With PBEsol+SOC, we obtain for RuFe<sub>3</sub>Al<sub>4</sub> [P4/mmm] a calculated E<sub>gap</sub> of 0.0 eV. Calculations on InGaP2 [P3m1] (-1.5% biaxial strain in the (0001) plane) with r2SCAN yield a hole eff. mass (directional harmonic avg.) of 0.259 m₀, a total energy per atom referenced to zero strain of 5.637 meV atom⁻¹ and an average in-plane stress (σ<sub>xx</sub> + σ<sub>yy</sub>)/2 (tensile > 0) of -2.636 GPa. With LDA, we obtain for Rh<sub>2</sub>Ga<sub>2</sub>Sn [P-3m1] a volume per atom of 16 Å³/atom. With SCAN, we obtain for SrTaNO<sub>2</sub> [P4mm] a hole eff. mass (directional harmonic avg.) of 0.549 m₀. With rVV10, we obtain for C<sub>5</sub>H<sub>3</sub>I<sub>2</sub>N [Fmm2] an incompressibility of 14 GPa. Calculations on Ru<sub>2</sub>RhNiAl<sub>4</sub> [P4mm] with PET-OMat-S (machine-learned potential) yield a formation energy of -0.8 eV/atom. With MACE-MPA-0 (machine-learned potential), we obtain for NaLaZr<sub>2</sub>O<sub>6</sub> [P4/mmm] an incompressibility of 166 GPa. With SCAN, we obtain for Pt<sub>3</sub>SeS<sub>3</sub>Te<sub>2</sub> [P3m1] (remark: doubtful: it includes the strain energy of another functional's geometry) a formation energy of -0.5 eV/atom. Calculations on Ta2WMoN4 [P3m1] (at 8 GPa) with r2SCAN yield a ΔV/V<sub>0</sub> of -2.105 %. Calculations on Gd3Pb7 [Cmmm] with PET-OMat-S (machine-learned potential) yield a formation energy of -0.4 eV/atom. With r2SCAN, we obtain for ordered ZrPtSi<sub>0.25</sub>Ge<sub>0.75</sub> [Pm] a density of states N(E) averaged over approximately E<sub>F</sub> ± 0.4 eV of 0.241 states/eV per atom, a G<sub>VRH</sub> of 93.13 GPa, a Young's modulus (Voigt–Reuss–Hill average) of 239.1 GPa, a VRH Poisson's ratio of 0.284, a v<sub>L</sub> (polycrystal) of 5.210 km s⁻¹ and a transverse elastic wave velocity in the polycrystal of 2.863 km s⁻¹. With PBEsol, we obtain for PbGeSeO<sub>6</sub> [P312] (at the lattice parameters of PbGeTeO<sub>6</sub>) an elastic stiffness coefficient c<sub>33</sub> of 106.2 GPa, an elastic stiffness coefficient c<sub>44</sub> of 36.77 GPa, a VRH Poisson's ratio of 0.258, a v<sub>L</sub> (polycrystal) of 4.946 km s⁻¹, a transverse elastic wave velocity in the polycrystal of 2.826 km s⁻¹ and a Debye temperature derived from elastic moduli of 390.6 K. With GLLB-SC, we obtain for ScGe<sub>2</sub>BiTe<sub>5</sub> [P3m1] (biaxially strained by -2% in the (0001) plane) a hole eff. mass (directional harmonic avg.) of 0.267 m₀. With r2SCAN+rVV10, we obtain for In<sub>3</sub>S<sub>4</sub> [R-3m] a formation energy of -0.8 eV/atom. Calculations on HfVMo<sub>2</sub>N<sub>4</sub> [P3m1] with PBEsol yield a volume per atom of 10 Å³/atom. Calculations on Li<sub>2</sub>Ba<sub>2</sub>PBi [P-6m2] with PBEsol yield a hole eff. mass (directional harmonic avg.) of 0.242 m₀, a G<sub>VRH</sub> of 25.11 GPa, a Young's modulus (Voigt–Reuss–Hill average) of 60.87 GPa, an elastic stiffness coefficient c<sub>11</sub> of 72.82 GPa and an elastic stiffness coefficient c<sub>12</sub> of 19.22 GPa. Calculations on NiPbCl<sub>6</sub> [R-3] with PBEsol yield a formation energy of -0.7 eV/atom. Calculations on V<sub>3</sub>Ga [P6<sub>3</sub>/mmc] (at the lattice parameters of V<sub>3</sub>Sn) with r2SCAN+rVV10 yield a net magnetization of 0.5 μB per atom. With PBEsol, we obtain for MnIrCoAl [P4/nmm] (uniaxially strained by +1.6% along [001]) a net magnetization of 1.0 μB per atom. Calculations on Sc<sub>4</sub>AsSe<sub>3</sub> [Cmmm] with HSE06 (remark: doubtful: it includes the strain energy of another functional's geometry) yield a formation energy of -1.8 eV/atom. Calculations on BaTl<sub>2</sub>Se<sub>2</sub>O<sub>8</sub> [R-3m] with PBEsol yield a volume per atom of 17 Å³/atom. Calculations on SmLiSe2 [R-3m] with r2SCAN+SOC yield a density of states N(E) averaged over approximately E<sub>F</sub> ± 0.2 eV of 0.589 states/eV per atom, a max. atomic spin moment m<sub>s</sub> of 5.014 μB and a maximum absolute local orbital moment of 0.531 μB. Calculations on Ti<sub>3</sub>AlN [Pm-3m] (biaxially strained by -3% in the (111) plane) with r2SCAN yield a total energy per atom referenced to zero strain of 17.30 meV atom⁻¹ and an average in-plane stress (σ<sub>xx</sub> + σ<sub>yy</sub>)/2 (tensile > 0) of -7.067 GPa. Calculations on CaAg<sub>6</sub>Sn<sub>2</sub> [P4/mmm] with r2SCAN+SOC yield a volume per atom of 21 Å³/atom.